Calculated properties

tetragonal AuPt3Li4H4 (P4/mmm) / r2SCAN / phonon-limited resistivity along the most conductive direction at 300 K 2.41 μΩ cm / resistivity anisotropy ρ_max/ρ_min 2.26 / electrical resistivity due to phonon scattering at 77 K, calculated with Ziman's formula and the r2SCAN functional 0.50 μΩ cm / r2SCAN phonon-limited TCR at 300 K 0.555 % per K / Drude relaxation time at 300 K (r2SCAN) 22.8 fs / r2SCAN plasma frequency 7.48 eV
ThAu3 (P63/mmc) / r2SCAN / phonon-limited resistivity along the most conductive direction at 300 K 32.78 μΩ cm
tetragonal Ru2SrAs2 (I4/mmm) / PBEsol / phonon-limited resistivity along the most conductive direction at 300 K 26.35 μΩ cm / resistivity anisotropy ρ_max/ρ_min 1.80 / Ziman resistivity ρ_e-ph at T = 77 K 7.22 μΩ cm / temperature coefficient of the phonon-limited resistivity at 300 K 0.35 % per K / Drude transport lifetime τ_tr at T = 300 K 10.8 fs / unscreened plasma energy ħω_p calculated with the PBEsol functional 3.47 eV
hexagonal Pd2LiNa (P-6m2) / r2SCAN / phonon-limited resistivity along the most conductive direction at 300 K 2.76 μΩ cm / resistivity anisotropy ρ_max/ρ_min 2.65 / electrical resistivity due to phonon scattering at 77 K, calculated with Ziman's formula and the r2SCAN functional 0.61 μΩ cm / r2SCAN phonon-limited TCR at 300 K 0.36 % per K / Drude relaxation time at 300 K (r2SCAN) 39.3 fs / r2SCAN plasma frequency 5.98 eV
hexagonal ZnLaGe (P-6m2) / PBEsol / phonon-limited resistivity along the most conductive direction at 300 K 68.07 μΩ cm / resistivity anisotropy ρ_max/ρ_min 2.10 / resistivity of a square wire of width 8 nm at 300 K 84.2 μΩ cm
Li2PtH3 (Immm) / r2SCAN / phonon-limited resistivity along the most conductive direction at 300 K 4.63 μΩ cm / resistivity anisotropy ρ_max/ρ_min 118.41 / electrical resistivity due to phonon scattering at 77 K, calculated with Ziman's formula and the r2SCAN functional 1.01 μΩ cm / r2SCAN phonon-limited TCR at 300 K 0.523 % per K / Drude relaxation time at 300 K (r2SCAN) 17.3 fs / r2SCAN plasma frequency 5.83 eV
half-Heusler MgNiSb (F-43m) / PBEsol / phonon-limited resistivity along the most conductive direction at 300 K 8.08 μΩ cm / resistivity anisotropy ρ_max/ρ_min 1.00 / Ziman resistivity ρ_e-ph at T = 77 K 1.18 μΩ cm / temperature coefficient of the phonon-limited resistivity at 300 K 0.37 % per K / Drude transport lifetime τ_tr at T = 300 K 17.3 fs / unscreened plasma energy ħω_p calculated with the PBEsol functional 5.92 eV
cubic AlRe2Ta (Fm-3m) / PBEsol / phonon-limited resistivity along the most conductive direction at 300 K 11.19 μΩ cm / resistivity anisotropy ρ_max/ρ_min 1.00 / Ziman resistivity ρ_e-ph at T = 77 K 1.84 μΩ cm / temperature coefficient of the phonon-limited resistivity at 300 K 0.36 % per K / Drude transport lifetime τ_tr at T = 300 K 11.4 fs / unscreened plasma energy ħω_p calculated with the PBEsol functional 6.20 eV
LuAuSi (P-6m2) / PBEsol / phonon-limited resistivity along the most conductive direction at 300 K 48.01 μΩ cm / resistivity anisotropy ρ_max/ρ_min 3.26 / Ziman resistivity ρ_e-ph at T = 77 K 13.15 μΩ cm / temperature coefficient of the phonon-limited resistivity at 300 K 0.35 % per K / Drude transport lifetime τ_tr at T = 300 K 16.2 fs / unscreened plasma energy ħω_p calculated with the PBEsol functional 2.20 eV
rhombohedral PtTe (R-3m) / PBEsol / phonon-limited resistivity along the most conductive direction at 300 K 19.80 μΩ cm / resistivity anisotropy ρ_max/ρ_min 3.47 / Ziman resistivity ρ_e-ph at T = 77 K 5.61 μΩ cm / temperature coefficient of the phonon-limited resistivity at 300 K 0.343 % per K / Drude transport lifetime τ_tr at T = 300 K 8.2 fs / unscreened plasma energy ħω_p calculated with the PBEsol functional 4.79 eV
tetragonal SnSc (I41/amd) / PBEsol / phonon-limited resistivity along the most conductive direction at 300 K 19.49 μΩ cm / resistivity anisotropy ρ_max/ρ_min 1.36 / Ziman resistivity ρ_e-ph at T = 77 K 3.26 μΩ cm / temperature coefficient of the phonon-limited resistivity at 300 K 0.365 % per K / Drude transport lifetime τ_tr at T = 300 K 24.4 fs / unscreened plasma energy ħω_p calculated with the PBEsol functional 3.07 eV
cubic Rh3LaC (Pm-3m) / PBEsol / phonon-limited resistivity along the most conductive direction at 300 K 27.27 μΩ cm / resistivity anisotropy ρ_max/ρ_min 1.00 / resistivity of a square wire of width 8 nm at 300 K 101.8 μΩ cm
cubic BiZnPd (F-43m) / PBEsol / phonon-limited resistivity along the most conductive direction at 300 K 14.01 μΩ cm / resistivity anisotropy ρ_max/ρ_min 1.00 / Ziman resistivity ρ_e-ph at T = 77 K 3.02 μΩ cm / temperature coefficient of the phonon-limited resistivity at 300 K 0.34 % per K / Drude transport lifetime τ_tr at T = 300 K 8.2 fs / unscreened plasma energy ħω_p calculated with the PBEsol functional 6.53 eV
tetragonal ThAsS (P4/nmm) / r2SCAN / phonon-limited resistivity along the most conductive direction at 300 K 25.36 μΩ cm
cubic MoNb (Pm-3m) / PBEsol / phonon-limited resistivity along the most conductive direction at 300 K 4.16 μΩ cm / resistivity anisotropy ρ_max/ρ_min 1.00 / resistivity of a square wire of width 8 nm at 300 K 12.5 μΩ cm
hexagonal Ru5B7 (P-6m2) / r2SCAN / phonon-limited resistivity along the most conductive direction at 300 K 4.93 μΩ cm / resistivity anisotropy ρ_max/ρ_min 2.21 / electrical resistivity due to phonon scattering at 77 K, calculated with Ziman's formula and the r2SCAN functional 0.40 μΩ cm / r2SCAN phonon-limited TCR at 300 K 0.46 % per K / Drude relaxation time at 300 K (r2SCAN) 32.2 fs / r2SCAN plasma frequency 5.01 eV
orthorhombic Zr3N2 (Immm) / PBEsol / phonon-limited resistivity along the most conductive direction at 300 K 14.12 μΩ cm / resistivity anisotropy ρ_max/ρ_min 2.86 / Ziman resistivity ρ_e-ph at T = 77 K 2.45 μΩ cm / temperature coefficient of the phonon-limited resistivity at 300 K 0.43 % per K / Drude transport lifetime τ_tr at T = 300 K 11.0 fs / unscreened plasma energy ħω_p calculated with the PBEsol functional 4.28 eV
cubic BiHgLi (F-43m) / PBEsol / phonon-limited resistivity along the most conductive direction at 300 K 16.48 μΩ cm / resistivity anisotropy ρ_max/ρ_min 1.00 / resistivity of a square wire of width 8 nm at 300 K 64.3 μΩ cm
tetragonal Nb4KO6 (P4/mmm) / r2SCAN / phonon-limited resistivity along the most conductive direction at 300 K 53.27 μΩ cm
tetragonal TcZr2 (I4/mmm) / PBEsol / phonon-limited resistivity along the most conductive direction at 300 K 31.44 μΩ cm / resistivity anisotropy ρ_max/ρ_min 1.30 / Ziman resistivity ρ_e-ph at T = 77 K 5.56 μΩ cm / temperature coefficient of the phonon-limited resistivity at 300 K 0.358 % per K / Drude transport lifetime τ_tr at T = 300 K 6.5 fs / unscreened plasma energy ħω_p calculated with the PBEsol functional 4.72 eV
C15 ZrFe2 (Fd-3m) / PBEsol / phonon-limited resistivity along the most conductive direction at 300 K 25.84 μΩ cm / mean spin polarisation of the phonon-limited current 38 % / magnitude of the mean phonon-limited current spin polarization 38 % / largest phonon-limited transport spin polarisation along any direction 38 %
hexagonal RhRuTc6 (P-6m2) / PBEsol / phonon-limited resistivity along the most conductive direction at 300 K 12.79 μΩ cm / resistivity anisotropy ρ_max/ρ_min 1.67 / Ziman resistivity ρ_e-ph at T = 77 K 2.12 μΩ cm / temperature coefficient of the phonon-limited resistivity at 300 K 0.37 % per K / Drude transport lifetime τ_tr at T = 300 K 6.8 fs / unscreened plasma energy ħω_p calculated with the PBEsol functional 6.40 eV
tetragonal CuMgGe (P4/nmm) / PBEsol / phonon-limited resistivity along the most conductive direction at 300 K 7.40 μΩ cm / resistivity anisotropy ρ_max/ρ_min 1.67 / Ziman resistivity ρ_e-ph at T = 77 K 1.33 μΩ cm / temperature coefficient of the phonon-limited resistivity at 300 K 0.36 % per K / Drude transport lifetime τ_tr at T = 300 K 15.7 fs / unscreened plasma energy ħω_p calculated with the PBEsol functional 6.04 eV
tetragonal Pd2LiH (I4/mmm) / PBEsol / phonon-limited resistivity along the most conductive direction at 300 K 4.08 μΩ cm / resistivity anisotropy ρ_max/ρ_min 1.19 / Ziman resistivity ρ_e-ph at T = 77 K 0.64 μΩ cm / temperature coefficient of the phonon-limited resistivity at 300 K 0.40 % per K / Drude transport lifetime τ_tr at T = 300 K 25.4 fs / unscreened plasma energy ħω_p calculated with the PBEsol functional 6.69 eV
trigonal Pt2LaBaSb2 (P-3m1) / r2SCAN / phonon-limited resistivity along the most conductive direction at 300 K 21.21 μΩ cm / resistivity anisotropy ρ_max/ρ_min 102.40 / electrical resistivity due to phonon scattering at 77 K, calculated with Ziman's formula and the r2SCAN functional 6.70 μΩ cm / r2SCAN phonon-limited TCR at 300 K 0.344 % per K / Drude relaxation time at 300 K (r2SCAN) 13.9 fs / r2SCAN plasma frequency 3.33 eV
tetragonal BePt2 (I4/mmm) / r2SCAN / phonon-limited resistivity along the most conductive direction at 300 K 3.96 μΩ cm / resistivity anisotropy ρ_max/ρ_min 2.12 / electrical resistivity due to phonon scattering at 77 K, calculated with Ziman's formula and the r2SCAN functional 0.84 μΩ cm / r2SCAN phonon-limited TCR at 300 K 0.365 % per K / Drude relaxation time at 300 K (r2SCAN) 16.4 fs / r2SCAN plasma frequency 7.87 eV
tetragonal TlPd5P (P4/mmm) / PBEsol / phonon-limited resistivity along the most conductive direction at 300 K 8.68 μΩ cm / resistivity anisotropy ρ_max/ρ_min 1.80 / Ziman resistivity ρ_e-ph at T = 77 K 2.20 μΩ cm / temperature coefficient of the phonon-limited resistivity at 300 K 0.36 % per K / Drude transport lifetime τ_tr at T = 300 K 37.1 fs / unscreened plasma energy ħω_p calculated with the PBEsol functional 3.27 eV
orthorhombic HgPd2 (Pnma) / PBEsol / phonon-limited resistivity along the most conductive direction at 300 K 3.71 μΩ cm / resistivity anisotropy ρ_max/ρ_min 2.06 / Ziman resistivity ρ_e-ph at T = 77 K 0.86 μΩ cm / temperature coefficient of the phonon-limited resistivity at 300 K 0.351 % per K / Drude transport lifetime τ_tr at T = 300 K 50.9 fs / unscreened plasma energy ħω_p calculated with the PBEsol functional 4.55 eV
trigonal SnAuTh (P3m1) / r2SCAN / phonon-limited resistivity along the most conductive direction at 300 K 47.30 μΩ cm / resistivity anisotropy ρ_max/ρ_min 1.08 / electrical resistivity due to phonon scattering at 77 K, calculated with Ziman's formula and the r2SCAN functional 10.85 μΩ cm / r2SCAN phonon-limited TCR at 300 K 0.34 % per K / Drude relaxation time at 300 K (r2SCAN) 7.2 fs / r2SCAN plasma frequency 3.75 eV
tetragonal CuNiCaP2 (I-4m2) / PBEsol / phonon-limited resistivity along the most conductive direction at 300 K 10.48 μΩ cm / resistivity anisotropy ρ_max/ρ_min 1.27 / Ziman resistivity ρ_e-ph at T = 77 K 1.52 μΩ cm / temperature coefficient of the phonon-limited resistivity at 300 K 0.39 % per K / Drude transport lifetime τ_tr at T = 300 K 21.6 fs / unscreened plasma energy ħω_p calculated with the PBEsol functional 4.31 eV
C15 Fe2Lu (Fd-3m) / PBEsol / phonon-limited resistivity along the most conductive direction at 300 K 21.35 μΩ cm / mean spin polarisation of the phonon-limited current -9 % / magnitude of the mean phonon-limited current spin polarization 9 % / largest phonon-limited transport spin polarisation along any direction 9 %
Mn3B4 (Immm) / PBEsol / phonon-limited resistivity along the most conductive direction at 300 K 28.51 μΩ cm / mean spin polarisation of the phonon-limited current -36 % / magnitude of the mean phonon-limited current spin polarization 36 % / largest phonon-limited transport spin polarisation along any direction 54 %